Simulation summary

| Crystal | System | Theory | Remark | Result |
|---|---|---|---|---|
| the gas-phase ligand exchange Pt(CH2CHCH2)2 + AlH3 → PtH(CH2CHCH2) + AlH2(CH2CHCH2) | - | PW6B95-D3(BJ)//ωB97X-D3(BJ) | not checked against measurements | ΔH_r(T = 298 K) 76.2 kJ mol⁻¹ |
| gas-phase reaction MoOF4 + SiH(NH2)3 → MoH(OSi(NH2)3)F4 | second reactant: a molecular model of a hydride on nitride; surface modeled: silicon nitride | PBE0-D3(BJ)//ωB97X-D3(BJ) | not checked against measurements; the new group bends back onto the metal, which a surface may not allow | ΔH_r(T = 298 K) -36.5 kJ mol⁻¹ |
| gas-phase proton-transfer reaction Ta(NH₂)I₄ + NH₃ → Ta(NH₂)₂I₃ + HI | - | ωB97M-V//ωB97X-D3(BJ) | this method missed its lab check on transition metals' reaction enthalpies | ΔH_r(T = 298 K) 18.8 kJ mol⁻¹; molar Gibbs energy change on reaction at 100 °C and a pressure of 1 bar 15.2 kJ mol⁻¹; molar Gibbs energy change on reaction at 200 °C and a pressure of 1 bar 13.4 kJ mol⁻¹; molar Gibbs energy change on reaction at 300 °C and a pressure of 1 bar 11.4 kJ mol⁻¹; molar Gibbs energy change on reaction at 400 °C and a pressure of 1 bar 9.1 kJ mol⁻¹ |
| gas-phase proton-transfer reaction SnCl₂ + HBr → SnBrCl + HCl | - | CCSD(T)//ωB97X-D3(BJ) | - | ΔH_r(T = 298 K) -12.1 kJ mol⁻¹ |
| gas-phase abstraction reaction of GeCl₂ with SiCl₃ to give GeCl and SiCl₄ | - | PW6B95-D3(BJ)//ωB97X-D3(BJ) | - | ΔH_r(T = 298 K) -40.2 kJ mol⁻¹ |
| the gas-phase protolysis AlH2F + H2 → AlH3 + HF | - | ωB97M-V//ωB97X-D3(BJ) | - | ΔH_r(T = 298 K) 176.7 kJ mol⁻¹; molar Gibbs energy change on reaction at 100 °C and a pressure of 1 bar 173.2 kJ mol⁻¹; molar Gibbs energy change on reaction at 200 °C and a pressure of 1 bar 172.5 kJ mol⁻¹; molar Gibbs energy change on reaction at 300 °C and a pressure of 1 bar 171.9 kJ mol⁻¹; molar Gibbs energy change on reaction at 400 °C and a pressure of 1 bar 171.4 kJ mol⁻¹ |
| the gas-phase protolysis VCl4 + CH3OH → V(CH3O)Cl3 + HCl | - | r2SCAN-D4//ωB97X-D3(BJ) | the same calculation in ωB97M-V missed its lab check on transition metals' reaction enthalpies | ΔH_r(T = 298 K) -21.4 kJ mol⁻¹ |
| the gas-phase oxidative addition Ir(Me-amd)(CO)2 + H2O → IrH(Me-amd)(OH)(CO)2 | Me-amd: N,N'-dimethylacetamidinate | ωB97M-V//ωB97X-D3(BJ) | this method missed its lab check on transition metals' reaction enthalpies | ΔH_r(T = 298 K) 18.5 kJ mol⁻¹; molar Gibbs energy change on reaction at 100 °C and a pressure of 1 bar 78.3 kJ mol⁻¹; molar Gibbs energy change on reaction at 200 °C and a pressure of 1 bar 93.7 kJ mol⁻¹; molar Gibbs energy change on reaction at 300 °C and a pressure of 1 bar 108.7 kJ mol⁻¹; molar Gibbs energy change on reaction at 400 °C and a pressure of 1 bar 123.5 kJ mol⁻¹ |
| gas-phase protolysis MoHCp(CO)3 + N2H4 → MoH(NH2NH)(CO)3 + CpH | - | PW6B95-D3(BJ)//ωB97X-D3(BJ) | the same calculation in ωB97M-V missed its lab check on transition metals' reaction enthalpies | ΔH_r(T = 298 K) 154.8 kJ mol⁻¹ |
| gas-phase reaction Hf(MeCp)2(CH3)2 + Si(OH)(NH2)3 → Hf(OSi(NH2)3)(MeCp)(CH3)2 + MeCpH | second reactant: a molecular model of a silanol on nitride; surface modeled: silicon nitride; MeCpH: 1-methylcyclopentadiene | PBE0-D3(BJ)//ωB97X-D3(BJ) | not checked against measurements; the new group bends back onto the metal, which a surface may not allow | ΔH_r(T = 298 K) -8.3 kJ mol⁻¹ |
| bimolecular gas-phase O-transfer step from MoBr₄ + N₂O to MoOBr₄ + N₂ | - | r2SCAN-D4//ωB97X-D3(BJ) | the same calculation in ωB97M-V missed its lab check on transition metals' reaction enthalpies | ΔH_r(T = 298 K) -254.3 kJ mol⁻¹ |
| gas-phase abstraction reaction of TaCl₅ with GeH₃ to give TaCl₄ and GeH₃Cl | - | CCSD(T)//ωB97X-D3(BJ) | the same calculation in ωB97M-V missed its lab check on transition metals' reaction enthalpies; strong spin-orbit coupling is left out | ΔH_r(T = 298 K) -54.8 kJ mol⁻¹ |
| gas-phase ligand exchange between TiH₃Br and AlH₃ to form TiH₄ and AlH₂Br | - | PBE0-D3(BJ)//ωB97X-D3(BJ) | not checked against measurements | ΔH_r(T = 298 K) 51.2 kJ mol⁻¹ |
| gas-phase ligand exchange MoO2(acac)2 + Al(CH3)2Cl → MoO2(acac)Cl + Al(acac)(CH3)2 | acac: acetylacetonate | PW6B95-D3(BJ)//ωB97X-D3(BJ) | not checked against measurements | ΔH_r(T = 298 K) -82.8 kJ mol⁻¹ |
| gas-phase oxidative addition Rh(hfac)(CO)₂ + Si₂H₆ → Rh(SiH₃)₂(hfac)(CO)₂, hfac = 1,1,1,5,5,5-hexafluoropentane-2,4-dionate | hfac: hexafluoroacetylacetonate | r2SCAN-D4//ωB97X-D3(BJ) | the same calculation in ωB97M-V missed its lab check on transition metals' reaction enthalpies | ΔH_r(T = 298 K) -49.4 kJ mol⁻¹ |
| gas-phase protolysis Ir(acac)(cod) + CH3CH(CH3)OH → Ir(CH3CH(CH3)O)(cod) + Hacac | Hacac: acetylacetone (enol), acac: acetylacetonate, cod: 1,5-cyclooctadiene | PBE0-D3(BJ)//ωB97X-D3(BJ) | the same calculation in ωB97M-V missed its lab check on transition metals' reaction enthalpies | ΔH_r(T = 298 K) 128.8 kJ mol⁻¹ |